Computed values

Task: estimate the r2SCAN meta-GGA result for phosphorus-site tellurium in As2In4PSb (space group P1) (site fraction 1/4).
Answer: computed energy of the lowest unoccupied state relative to the highest occupied state 0.000 eV

Task: estimate the HSE06 hybrid DFT result for tellurium-site chlorine (next to 3 As) in As2Ge2Te5 (space group P-3m1) (doped with 20% chlorine).
Answer: computed energy of the lowest unoccupied state relative to the highest occupied state 0.000 eV

Q: What does HSE06 hybrid DFT give for sulfur-site arsenic (site 2 of 6) in AgBiP2S6 (space group P-1) (site fraction 1/24)?
A: The computed energy of the lowest unoccupied state relative to the highest occupied state is 1.248 eV, the total spin magnetic moment of the cell is 1 μ_B and the maximum local spin moment is 0.330 μ_B.

Task: estimate the r2SCAN meta-GGA result for Ag substituting for Mo in Mo3Se4 (space group R-3) (1 in 12).
Answer: computed energy of the lowest unoccupied state relative to the highest occupied state 0.000 eV

Q: What does DFT (PBEsol) give for copper-site lead in stannite-type copper cobalt tin sulfide (site fraction 1/8)?
A: The computed energy of the lowest unoccupied state relative to the highest occupied state is 0.000 eV.

Task: estimate the HSE06 hybrid DFT result for tin-site bismuth in orthorhombic cadmium metastannate (site fraction 1/8).
Answer: computed energy of the lowest unoccupied state relative to the highest occupied state 0.000 eV

Q: What does r²SCAN+rVV10 give for sulfur-site arsenic (site 2 of 4) in MoS8SnW2 (space group P-6m2) (site fraction 1/24)?
A: The computed energy of the lowest unoccupied state relative to the highest occupied state is 0.000 eV.

Task: estimate the r2SCAN meta-GGA result for Ag4Cd2SeSn2Te7 (space group Cm) (intermediate pair configuration).
Answer: computed energy of the lowest unoccupied state relative to the highest occupied state 0.105 eV